Simulation summary

MnP-type NiSi with Ti substituted on Si sites at the (011) twin boundary, solute coverage of one atom per 0.66 nm² by PBEsol (remark: not checked against measurements) => minimum segregation energy over all sites, relative to a substitutional site in bulk NiSi (negative if bound) 0.07 eV